Calculated properties

ZnCr₂Sc in P4/nmm, No. 129 was studied in r²SCAN, where its maximum on-site magnetic moment equals 2.94 Bohr magnetons, its Js equals 0.00 T and its spin polarization ratio at the Fermi energy (absolute value) equals 0.00 %. Within r²SCAN, Fe₃La₂Si₄ in Cmcm, No. 63 is found to have a magnetic moment per atom of 0.00 μB per atom. IrBaTe₃ in P2₁, No. 4 was studied in the learned potential PET-MAD, at its own relaxed structure and not DFT's, where its V0 (MLIP-relaxed structure) equals 34.01 Å^3/atom, its MLIP formation energy (MLIP-relaxed structures) equals -0.844 eV per atom and its energy relative to competing phases from a machine-learning potential at its own optimized geometries equals 234 meV per atom. Within r²SCAN, Ir₃Fe₂ in R3̄m, No. 166 is found to have a volumetric mass density of 16.92 g/cm^3, a decomposition energy ΔEd (compound minus competing phases) of 88 meV per atom, a cohesive energy Ec of 6.22 eV per atom and an electronic DOS g(EF) of 0.88 per eV per atom. Ta₂HfO₇ in Pnma, No. 62 was studied in r²SCAN+rVV10, where its atomic volume equals 11.4 Å^3/atom. The (111) surface of KNbMoO6 in Cc was studied in r²SCAN+rVV10, where its E_surf equals 0.70 J/m2. the (104) PtZr₄Si₄ surface in Amm2, No. 38 was studied in r²SCAN, where its E_surf equals 2.04 J/m2. Within r²SCAN+rVV10, Ir2AsP3 in P21 is found to have a rigidity modulus of 136 GPa and a Young's modulus E of 333 GPa. Mo₄ZrU in R3m, No. 160 was studied in r²SCAN, where its rigidity modulus equals 15 GPa and its Young's modulus E equals 43 GPa. Within r²SCAN+rVV10, InSe in C2/m, No. 12 is found to have an E_f of -0.63 eV per atom. In experiments on InSe (phase not stated), the formation enthalpy is -28.2 kcal/mol (298 K, combustion calorimetry). Y2NiSiO6 in C2/c was studied in r²SCAN+U, where its volumetric mass density equals 4.74 g/cm^3 and its decomposition energy ΔEd (compound minus competing phases) equals 93 meV per atom. Within r²SCAN, FeMnSi₂ in P2₁, No. 4 is found to have a calculated band gap Eg of 0.00 eV.